Crystal  Space group  Case  Method  Remark  Computed band gap [eV]  experiment
WCr2  P63/mmc  -  MS-B86bl  -  0.00  -
SnF3 (tin fluoride)  No. 225  (001) surface plane, film thickness 13.0 Å  hybrid DFT (HSE06)  -  4.02  -
BaPo  No. 225  -  HSE12s  -  2.02  -
Ti3W4 intermetallic  No. 166  -  WC  -  0.00  -
AgRa2ReS4O2  I4/mmm  -  hybrid DFT (HSE06)  -  0.00  -
Al2Ge2O7  Fd-3m  -  RS-DDH  -  5.32  -
TiNbSe (titanium niobium selenide)  No. 129  sheet, 2-layer  DFT-LDA  -  0.00  -
Ba2LiAgHfS5  No. 2  -  hybrid DFT (HSE06)  -  1.61  -
MnFe2Pt intermetallic  No. 139  (100) surface plane, film thickness 7.2 Å  DFT (PBEsol)  not the ground state  0.00  -
PtNiS4 (platinum nickel sulfide)  No. 10  sheet, 2-layer  PBEsol+DMFT  -  0.00  -
Sc2PAs  R-3m  -  HISS  -  0.00  -
Np  Pnma  -  hybrid DFT (HSE06)  -  0.00  band gap 0 eV (a metal, no gap)